| Compound | Symmetry | Functional | Result |
|---|---|---|---|
| monoclinic Sr2AuIn | #11 | r2SCAN meta-GGA | unscreened Drude plasma energy 3.27 eV; lowest bare plasma energy over all polarisations 2.01 eV; energy of the lowest plasmon mode 3.98 eV; optical transparency window width ΔE above the plasmon 0.00 eV; localised surface plasmon Q factor (−ε1/ε2) for 633 nm light 1.0; total solar absorptance of an opaque surface 37 % |
| CaLa4Ag5 | P4/mmm | r2SCAN meta-GGA | unscreened Drude plasma energy 4.26 eV; lowest bare plasma energy over all polarisations 3.56 eV; energy of the lowest plasmon mode 10.56 eV; localised surface plasmon Q factor (−ε1/ε2) for 633 nm light 0.35; total solar absorptance of an opaque surface 40 %; visible transmittance T_vis at a film thickness of 10 nm 38 % |
| orthorhombic Cu2Ag3Au3 | #71 | r2SCAN meta-GGA | unscreened Drude plasma energy 8.02 eV; lowest bare plasma energy over all polarisations 7.73 eV; localised surface plasmon Q factor (−ε1/ε2) for 633 nm light 3.4; total solar absorptance of an opaque surface 18 %; visible transmittance T_vis at a film thickness of 10 nm 51 %; energy width ΔE of the hyperbolic window 0.00 eV |
| monoclinic Zr6C3ON2 | #12 | r2SCAN meta-GGA | unscreened Drude plasma energy 4.97 eV; lowest bare plasma energy over all polarisations 4.21 eV; energy of the lowest plasmon mode 16.29 eV; localised surface plasmon Q factor (−ε1/ε2) for 633 nm light 1.2; total solar absorptance of an opaque surface 38 %; visible transmittance T_vis at a film thickness of 10 nm 65 % |
| orthorhombic Hf3Ni4P4 | #71 | r2SCAN meta-GGA | unscreened Drude plasma energy 2.59 eV; lowest bare plasma energy over all polarisations 2.16 eV; energy of the lowest plasmon mode 20.52 eV; total solar absorptance of an opaque surface 48 %; visible transmittance T_vis at a film thickness of 10 nm 27 %; energy width ΔE of the hyperbolic window 0.00 eV |
| tetragonal Sr2MgAu3Al4 | #115 | r2SCAN meta-GGA | unscreened Drude plasma energy 4.94 eV; lowest bare plasma energy over all polarisations 3.60 eV; energy of the lowest plasmon mode 12.30 eV; localised surface plasmon Q factor (−ε1/ε2) for 633 nm light 0.65; total solar absorptance of an opaque surface 34 %; visible transmittance T_vis at a film thickness of 10 nm 34 % |
| tetragonal ordered Na0.8Li0.2Bi | #123 | r2SCAN+rVV10 | unscreened Drude plasma energy 7.56 eV; lowest bare plasma energy over all polarisations 2.40 eV; energy of the lowest plasmon mode 3.62 eV; optical transparency window width ΔE above the plasmon 0.09 eV; localised surface plasmon Q factor (−ε1/ε2) for 633 nm light 9.2; total solar absorptance of an opaque surface 25 % |
| Cu2SnSiAs4 | I-4 | r2SCAN meta-GGA | unscreened Drude plasma energy 3.74 eV; lowest bare plasma energy over all polarisations 3.67 eV; energy of the lowest plasmon mode 16.26 eV; total solar absorptance of an opaque surface 55 %; visible transmittance T_vis at a film thickness of 10 nm 55 %; energy width ΔE of the hyperbolic window 0.00 eV |
| tetragonal YAg2Si2 | #139 | r2SCAN meta-GGA | unscreened Drude plasma energy 4.44 eV; lowest bare plasma energy over all polarisations 4.25 eV; energy of the lowest plasmon mode 14.68 eV; total solar absorptance of an opaque surface 47 %; visible transmittance T_vis at a film thickness of 10 nm 31 %; energy width ΔE of the hyperbolic window 0.00 eV |
| Lu3Ni6Si2 | Im-3m | r2SCAN meta-GGA | unscreened Drude plasma energy 1.66 eV; energy of the lowest plasmon mode 16.25 eV; localised surface plasmon Q factor (−ε1/ε2) for 633 nm light 0.43; total solar absorptance of an opaque surface 39 %; visible transmittance T_vis at a film thickness of 10 nm 20 %; mean imaginary dielectric constant ε₂ due to interband transitions at wavelengths of 800 to 2500 nm 45 |
| monoclinic Ca3PdZn | #11 | r2SCAN meta-GGA | unscreened Drude plasma energy 3.35 eV; lowest bare plasma energy over all polarisations 2.71 eV; energy of the lowest plasmon mode 10.02 eV; localised surface plasmon Q factor (−ε1/ε2) for 633 nm light 1.1; total solar absorptance of an opaque surface 32 %; visible transmittance T_vis at a film thickness of 10 nm 49 % |
| tetragonal Y2RuAuC | #123 | r2SCAN meta-GGA | unscreened Drude plasma energy 4.86 eV; lowest bare plasma energy over all polarisations 4.00 eV; energy of the lowest plasmon mode 8.02 eV; localised surface plasmon Q factor (−ε1/ε2) for 633 nm light 0.09; total solar absorptance of an opaque surface 45 %; visible transmittance T_vis at a film thickness of 10 nm 34 % |
| Ta4Nb4Rh | I4/mmm | r2SCAN meta-GGA | unscreened Drude plasma energy 5.45 eV; lowest bare plasma energy over all polarisations 4.75 eV; energy of the lowest plasmon mode 13.47 eV; localised surface plasmon Q factor (−ε1/ε2) for 633 nm light 0.40; total solar absorptance of an opaque surface 32 %; visible transmittance T_vis at a film thickness of 10 nm 18 % |
| La8GeTe4S3 | R-3m | r2SCAN+rVV10 | unscreened Drude plasma energy 2.71 eV; lowest bare plasma energy over all polarisations 1.97 eV; energy of the lowest plasmon mode 11.16 eV; total solar absorptance of an opaque surface 59 %; visible transmittance T_vis at a film thickness of 10 nm 63 %; energy width ΔE of the hyperbolic window 0.19 eV |
| orthorhombic Tb2B2C3 | #65 | r2SCAN meta-GGA | unscreened Drude plasma energy 3.47 eV; lowest bare plasma energy over all polarisations 3.25 eV; energy of the lowest plasmon mode 15.64 eV; total solar absorptance of an opaque surface 51 %; visible transmittance T_vis at a film thickness of 10 nm 28 %; energy width ΔE of the hyperbolic window 0.00 eV |
| tetragonal Sr2Au4In2Ga | #139 | r2SCAN meta-GGA | unscreened Drude plasma energy 6.06 eV; lowest bare plasma energy over all polarisations 5.73 eV; energy of the lowest plasmon mode 11.13 eV; localised surface plasmon Q factor (−ε1/ε2) for 633 nm light 1.1; total solar absorptance of an opaque surface 27 %; visible transmittance T_vis at a film thickness of 10 nm 37 % |